With r2SCAN+rVV10, we obtain for MgZnTe2 (I-42d) an electron band mass of 0.17 m₀.
With r2SCAN+rVV10, we obtain for C6H9Br2IN2 (P-1) an electron band mass of 8.90 m₀.
With r2SCAN, we obtain for RbEu(SO4)2 (C2/c) an electron band mass of 16.00 m₀.
Calculations on CsBaAs3 (C2/m) with r2SCAN+rVV10 yield an electron band mass of 0.78 m₀.
Calculations on Li2PuSe3 (C2/m) with r2SCAN yield an electron band mass of 14.00 m₀.
Calculations on forsterite (Mg2SiO4) (Pnma) with r2SCAN yield an electron band mass of 0.43 m₀.
With r2SCAN, we obtain for TlP2IO8 (C2/m) an electron band mass of 1.10 m₀.
Calculations on AcAlIrO6 (P312) with r2SCAN yield an electron band mass of 5.60 m₀.